DFT results

In-Ga-Zn oxide (amorphous, 4:1:1 metal atomic ratio), O atom (bonded to 3 In and 1 Ga at 1.90 to 2.31 Å), defect-free, melt-quenched sample 4
functional: LAK on r2SCAN geometries
remark: such values missed their lab check; a learned potential made the glass
¹⁷O quadrupolar coupling constant C_Q: 2.14 MHz

gas-phase reaction AlH2(CH3) → AlH(CH2) + H2
functional: rev-vdW-DF2//PBE0-D3(BJ)
remark: not checked against measurements
ΔH_rxn at 298 K: 250.8 kJ/mol

cleavage of free GeCl2(NH3)⁺ into GeCl2 and NH3 with the charge remaining on GeCl2
functional: ωB97M-V//ωB97X-D3(BJ)
remark: not checked against measurements
fragmentation energy at 0 K: 2.29 eV

gas-phase dissociative electron attachment e⁻ + HfEtCl → HfEt⁻ + Cl
functional: PBE0-D3(BJ)//ωB97X-D3(BJ)
remark: not checked against measurements; the spin-orbit correction may lower a closed shell slightly too much
minimum energy thermochemically required for the reaction at 0 K: 5.01 eV